DFT-r2SCAN run on Ba-Ni-Ga compound BaNi₂Ga₂ (I4/mmm), (100) facet, 4.2 Å thick film finished: avg. NN distance rNN = 2.543 Å, film thickness (nucleus to nucleus) = 3.138 Å, min. internuclear distance = 2.392 Å
DFT-r2SCAN run on Pd₂Si (palladium silicide) (P4/nmm), (100) facet, 3.7 Å thick film finished: avg. NN distance rNN = 2.382 Å, film thickness (nucleus to nucleus) = 2.143 Å, min. internuclear distance = 2.378 Å
DFT-r2SCAN run on Ni₈Sb (nickel antimonide) (I4/mmm), (001) facet, 3.6 Å thick film finished: avg. NN distance rNN = 2.391 Å, film thickness (nucleus to nucleus) = 2.659 Å, min. internuclear distance = 2.352 Å
DFT-r2SCAN run on YGaGe (yttrium gallium germanide) (P3m1), (112̄0) facet, 10.3 Å thick film (remark: doubtful: the cell's symmetry or starting geometry may have kept it from a lower structure) finished: avg. NN distance rNN = 2.675 Å, film thickness (nucleus to nucleus) = 9.069 Å, min. internuclear distance = 2.408 Å
DFT-HSE06 run on ordered Ga₀.₂Al₀.₈P₀.₂As₀.₈ (010) surface (Imm2), 10.0 Å thick film finished: avg. NN distance rNN = 2.409 Å, film thickness (nucleus to nucleus) = 8.351 Å, min. internuclear distance = 2.400 Å
DFT-r2SCAN run on Sr4Mg5La (P4/mmm), (110) surface, 11.5 Å film finished: avg. NN distance rNN = 3.438 Å, film thickness (nucleus to nucleus) = 9.221 Å, min. internuclear distance = 3.278 Å
DFT-r2SCAN run on Ba-Sr-Ca compound Ba₂Sr₆Ca (C2/m), (100) facet, 12.5 Å thick film finished: avg. NN distance rNN = 4.191 Å, film thickness (nucleus to nucleus) = 11.03 Å, min. internuclear distance = 4.099 Å
DFT-PBEsol run on Mn-Fe-Ga compound MnFe₂Ga (Immm), (010) facet, 8.0 Å thick film finished: avg. NN distance rNN = 2.411 Å, film thickness (nucleus to nucleus) = 6.467 Å, min. internuclear distance = 2.345 Å
DFT-PBEsol run on Au-In compound AuIn, (001) slab, t ≈ 13 Å, outermost In atoms replaced with Pd finished: avg. NN distance rNN = 2.721 Å, vertical distance between the top and bottom atoms = 10.64 Å, substituent–host NN distance in the slab = 2.683 Å
DFT-HSE06 run on ordered AlAs₀.₆Sb₀.₄ (010) surface (Cm), 8.3 Å thick film finished: avg. NN distance rNN = 2.479 Å, film thickness (nucleus to nucleus) = 7.021 Å, min. internuclear distance = 2.422 Å
DFT-r2SCAN run on CoAl (P3m1), (11-20) surface, 4.0 Å film finished: avg. NN distance rNN = 2.400 Å, film thickness (nucleus to nucleus) = 2.933 Å, min. internuclear distance = 2.214 Å
DFT-r2SCAN run on ordered Sc₀.₂In₀.₈N (100) surface (I4/m), 3.6 Å thick film finished: avg. NN distance rNN = 2.156 Å, film thickness (nucleus to nucleus) = 3.235 Å, min. internuclear distance = 2.101 Å
DFT-HSE06 run on K₂CdSnS₄ (potassium cadmium tin sulfide) (I4̄), (100) facet, 7.2 Å thick film finished: avg. NN distance rNN = 2.596 Å, film thickness (nucleus to nucleus) = 5.991 Å, min. internuclear distance = 2.315 Å
rev-vdW-DF2 run on SnTe₂ (tin telluride) (R3̄m), atomically thin sheet, number of layers: 2 finished: avg. NN distance rNN = 3.023 Å, vertical distance between the top and bottom atoms = 21.26 Å, mean layer spacing = 11.97 Å
DFT-PBEsol run on β-Co (111) surface, 6.0 Å thick film finished: avg. NN distance rNN = 2.422 Å, film thickness (nucleus to nucleus) = 3.934 Å, min. internuclear distance = 2.422 Å
DFT-r2SCAN run on AgCuIn2Se4 (I-42m), (100) surface, 14.8 Å film finished: avg. NN distance rNN = 2.471 Å, film thickness (nucleus to nucleus) = 15.44 Å, min. internuclear distance = 2.342 Å